DFT results

Crystal & Symmetry & Case & Theory & Remark & Result & observed \\
\hline
Na$_2$KPO$_3$S & Cm, #8 & - & HSE & - & calculated max. energy gap near E$_F$ 5.301 eV; calculated electronic gap between occupied and empty levels 5.301 eV & - \\
Mg5In & R32 & - & GGA-PBEsol & - & average volume per atom 22.4 Å^3/atom & - \\
InGaAl3P5 & R3m, no. 160 & (11-20) surface plane, 3.9 Å thin film & LAK & doubtful: it includes the strain energy of another functional's geometry & specific surface energy 0.72 J m⁻² & - \\
ordered LaP$_{0.2}$Sb$_{0.8}$ & I4/mmm, #139 & (001) facet, 15.9 Å thick film & HSE & doubtful: it includes the strain energy of another functional's geometry & specific surface energy 0.52 J m⁻² & - \\
Ga$_3$InSe$_3$S & - & neutral antisite Ga on the In sublattice in a sheet, 32-atom host supercell & BLYP & - & E$_{vac}$ − E$_{CBM}$ 3.81 eV & - \\
L12 FeNi$_3$ & - & - & HSE & - & D(E) averaged from about 0.4 eV below to about 0.4 eV above E$_F$ 0.211 states/eV per atom; spin polarization around the Fermi energy 3.69 %; maximum local spin moment 3.569 μ_B & ordered moment 2.97 μB (Cu3Au type, for Fe, ordered, neutron diffraction) \\
SnPb$_2$SSe$_2$ & Imm2, #44 & (100) facet, 6.3 Å thick film & HSE & - & specific surface energy 0.48 J m⁻² & - \\
Ag2BiSbSe4 & Imma & (110) surface, 11.4 Å film & HSE & - & calculated band gap 1.29 eV & - \\
Sc2TaNbGe2 & - & (001) film, about 15 Å thick, with Zr for the outermost Sc & HSE & - & vacuum work function 2.75 eV & - \\
Co2AuS4 & I41/amd & Cu substituting for Co, 1 in 8 & GGA-PBEsol & - & a 6.798 Å; unit-cell parameter c 9.586 Å; average nearest-neighbor distance at the 6-coordinate dopant site 2.344 Å; volume change per atom 1.392 % & - \\
hafnium nickel arsenide (HfNi$_2$As$_2$) & P$\bar{3}$m1, #164 & (11$\bar{2}$0) facet, 7.9 Å thick film & r²SCAN & - & D(E) averaged from about 0.2 eV below to about 0.2 eV above E$_F$ 0.586 states/eV per atom & - \\
SrB$_2$PtO$_6$ & R$\bar{3}$, #148 & - & optB86b-vdW+U+SOC & - & calculated max. energy gap near E$_F$ 2.321 eV; calculated electronic gap between occupied and empty levels 2.321 eV & - \\